First-principles data

AuInGe2O6 in R3 was studied in DFT (PBEsol), where its average volume per atom equals 10.8 Å3/atom.